Calculated properties

CoV (Pm-3m), (110) surface, 8.1 Å film by optB88-vdW → average DOS within approximately ±0.2 eV of the Fermi level 1.216 states/eV per atom, degree of spin polarisation around EF 36.53 %, maximum atom-resolved spin moment 1.113 Bohr magnetons
Ce2CuPtIn (Pmc21) by OFR2 → computed band gap 0.0 eV
Ba2Pt3CuGe4 (P-4m2, tetragonal), neutral Pt on the Ge site (site 2 of 3), 30-atom host supercell by r2SCAN → average DOS within approximately ±0.4 eV of the Fermi level 0.511 states/eV per atom
Pd5Au2Te (C2/m, monoclinic), substitutional Cu impurity at the Pd site (next to 8 Pd and 4 Te), sublattice concentration 1/20 by MACE-MPA-0 (machine-learned potential) → ΔE_sub 0.0 eV
(010)-oriented In3Ga2AsSb4 surface (Cm, monoclinic), 4.4 Å thick layer by HSE06 → valence band maximum below the vacuum level 5.2 eV
Ca2Au2PSb (P3m1, trigonal) by rev-vdW-DF2 → average DOS within approximately ±0.2 eV of the Fermi level 0.100 states/eV per atom
AuAg8, slab model of the (110) surface, approximately 12 Å thick, {100} in cubic notation, with cadmium replacing the outermost silver by PBEsol → average DOS within approximately ±0.2 eV of the Fermi level 0.310 states/eV per atom
KNbO3 (Pm, monoclinic) by r2SCAN+D3(BJ) → computed widest band gap in the vicinity of the Fermi level 2.439 eV, computed ε(lowest unoccupied) − ε(highest occupied) 2.439 eV